| compound | space group | theory | elastic constant C44 [GPa] | Poisson's ratio (Hill average) | longitudinal speed of sound in a polycrystal [km/s] | transverse speed of sound in a polycrystal [km/s] | elastic Debye temperature [K] |
|---|---|---|---|---|---|---|---|
| Cd3Hg2SeTe4 | R3m | Stillinger-Weber (force field) | 17.06 | 0.314 | 3.209 | 1.673 | 174.5 |